Calculated properties

PBE+D3(BJ) predicts that Zr2S2SeTe in P3m1 has a density of states within about 0.2 eV of the Fermi level of 0.251 states/eV per atom, a Drude plasma energy (mean over directions) of 2.213 eV, a Drude plasma energy (in the basal plane) of 2.665 eV, a Drude plasma energy (along c) of 0.702 eV, a resistivity times mean free path, ρλ (mean over directions) of 47.86 10⁻¹⁶ Ω m² and a resistivity times mean free path, ρλ (in the basal plane) of 33.58 10⁻¹⁶ Ω m².
GW (G0W0 from PBE) gives Zr2HfS3Se3 in P3m1 (ε_[11-20] = -3%, uniaxial) a theoretical band gap of 0.9 eV.